We ran DFT (r2SCAN) on SrCaO₂ (space group R3̄m) (remark: without LO-TO splitting) and found that its highest phonon wavenumber at q = 0 (without LO–TO splitting) is 457 cm⁻¹.
We ran hybrid DFT (HSE06) on Ti2Sn (space group P63/mmc) (+3% biaxial strain in the (0001) plane, other dimensions held) (remark: without LO-TO splitting) and found that its highest phonon wavenumber at q = 0 (without LO–TO splitting) is 291 cm⁻¹.
We ran DFT (PBEsol) on GeSn₅C₂ (space group P3m1) (remark: without LO-TO splitting) and found that its highest phonon wavenumber at q = 0 (without LO–TO splitting) is 615 cm⁻¹.
When LiZn₂GaCd (space group I4̄m2) is calculated with PET-MAD-S 1.6 (machine-learned potential) (remark: without LO-TO splitting), the highest phonon wavenumber at q = 0 (without LO–TO splitting) is 242 cm⁻¹.